θ-Al2O3, Hf replacing Al complexed with F replacing O, charge -1, spin 1/2, on the O site with 3 Al at a mean 1.83 Å and the Al site with 6 O at a mean 1.93 Å, about C1 symmetry, nucleus: Al with 6 O at 1.85 to 1.98 Å, 3.15 Å from the atom with the most spin / hybrid DFT (HSE06) / e²qQ/h of ²⁷Al: -1.72 MHz / asymmetry parameter η: 0.75 / Voronoi atomic spin population ρ: 0.005 electrons / s-projected spin magnetization within the atom's PAW sphere: 0.003 electrons / N_p↑ − N_p↓ in the atom's PAW sphere: 0.002 electrons / integrated d spin density inside the atomic PAW sphere: 0.001 electrons
alpha-Ga2O3, Cl replacing O, direction-averaged, q = +1, n_def = 1e20 cm⁻³, carrier-phonon scattering not included / PBEsol (partly with r2SCAN force constants) + T-matrix and Boltzmann transport (remark: the same calculation in r2SCAN missed its lab check on dopants that give free carriers; the defect's scattering is probably a little low) / lattice thermal conductivity κ_L at 300 K for a boundary mean free path of 20 nm: 5.28 W/m-K / lattice thermal conductivity κ_L at 300 K for a boundary mean free path of 100 nm: 7.98 W/m-K / lattice thermal conductivity κ_L at 300 K for a boundary mean free path of 1000 nm: 11.7 W/m-K
a-InGaZnO (In:Ga:Zn = 1:3:2), O atom (bonded to 1 Ga and 3 Zn; 3.96 Å from the defect) at an O vacancy (charge +2; the missing O was bonded to 2 Ga and 1 Zn; nearest metals Ga at 1.9 Å, Zn at 2.6 Å, Ga at 2.6 Å, Ga at 3.3 Å and Zn at 3.4 Å) / DFT (r2SCAN) (remark: not checked against measurements; a learned potential made the glass; without the cell's charged background, about 0.2 eV higher per unit of positive charge; with the core hole its sign may differ) / initial-state O 1s core-level shift (CLS) from the mean O binding energy in the defect-free film: -0.45 eV / initial-state O 1s core-level shift (CLS) from the same atom's binding energy in the pristine structure: -0.09 eV
the reactant complex of the gas-phase reaction MoH2Cp2 + Si(OCH3)(OSiH3)3 → MoH2(CH3O)Cp + Si(OSiH3)3(cyclo[CHCHCHCHCH]), singlet; second reactant: a molecular model of a methoxy group; surface modeled: silica / PW6B95-D3(BJ)//ωB97X-D3(BJ) (remark: not checked against measurements) / ΔH_298 with respect to the isolated reactants: -39.1 kJ/mol
ZB GaAs, Zn replacing Ga complexed with Si replacing Ga, Cs-symmetric defect, net charge 0 / HSE06 at r2SCAN's lattice / mean Si–As distance over 4 neighbors of the defect Si atom in a 64-site cell with one k-point: 2.389 Å
a-InZnO (In:Zn = 2:1), O atom (neighbours Zn at 1.94 Å (which has 4 O), Zn at 1.98 Å (4 O), In at 2.04 Å (5 O); 3.44 Å from the defect) at interstitial H (charge -1; as H on metal; nearest metals Zn at 1.7 Å, In at 1.9 Å, Zn at 2.8 Å, Zn at 3.0 Å and Zn at 3.4 Å) / DFT (r2SCAN) (remark: not checked against measurements; a learned potential made the glass; usually not the lowest form at this charge; includes a lasting rearrangement of the glass; without the cell's charged background, about 0.2 eV higher per unit of positive charge; with the core hole its sign may differ) / initial-state O 1s core-level shift (CLS) from the mean O binding energy in the defect-free film: -0.10 eV / initial-state O 1s core-level shift (CLS) from the same atom's binding energy in the pristine structure: -0.62 eV
amorphous In2O3, O atom (bonded to 4 In at 2.12 to 2.28 Å) (the lower in coupling of 2 such), non-defective cell, melt-quench realization 7 / DFT (r2SCAN) (remark: such values missed their lab check; a learned potential made the glass) / ¹⁷O quadrupolar coupling constant C_Q: 1.55 MHz / electric field gradient asymmetry parameter: 0.67
gaseous SiCl3(NHtBu), name: (tert-butylamino)trichlorosilane / G0W0@ωB97X-D3(BJ)//ωB97X-D3(BJ) / binding energy of occupied level 1, counted from the highest, with levels of like energy grouped: 9.8 eV / binding energy of occupied level 2, counted from the highest, with levels of like energy grouped: 11.6 eV / binding energy of occupied level 3, counted from the highest, with levels of like energy grouped: 11.8 eV / binding energy of occupied level 4, counted from the highest, with levels of like energy grouped: 12.0 eV / binding energy of occupied level 5, counted from the highest, with levels of like energy grouped: 12.1 eV / binding energy of occupied level 6, counted from the highest, with levels of like energy grouped: 12.6 eV